1. substitutional B_Si near the interface of SiO₂ on a Si₃N₄ substrate, d = 0.8 Å from interface 2 into a-SiO₂, first shell 1 N / 3 O: HISS (remark: one site in one model; shallow levels aren't counted) energetically favored charge state with the Fermi level at the top of the valence band of amorphous Si₃N₄ 0.00 e, equilibrium charge state at EF = EC in a-Si₃N₄ -1 e